Hf4Mn2Ir4NiPtAl4 in I-42m; PBEsol; ΔEf: -0.8 eV atom⁻¹
CaRuNiSi2 in I-4m2, (100) surface, 7.9 Å film; BLYP; work function φ: 3.8 eV